DFT results

hexagonal GeSb2Te4, temperature: 600, bands: hse06, doping: 20
functional: Boltzmann transport at a constant relaxation time (r²SCAN's bands fitted to HSE06's, with spin-orbit coupling)
S (p-type, 10²⁰ cm⁻³, 600 K, constant τ): 173 μV K⁻¹
hole m*_cond at p = 10²⁰ cm⁻³ and 600 K: 0.25 m0
p-type N_v*K* at 600 K and a carrier density of 10²⁰ cm⁻³: 5.7
p-type power factor maximised over carrier concentration at 600 K for a 10 fs scattering time: 38.5 μW/(cm K²)
best-axis power factor S²σ at optimal hole doping at 600 K for a relaxation time of 10 fs: 40.1 μW/(cm K²)
ratio of the maximum p-type power factor along the best axis to the worst-axis power factor at the same carrier concentration and 600 K: 1.1

HgCdTeSe (R3m), temperature: 300, bands: hse06, doping: 20
functional: Boltzmann transport in two models of scattering (r²SCAN's bands fitted to HSE06's, with spin-orbit coupling)
two-signed Seebeck coefficient at 300 K: -45 μV K⁻¹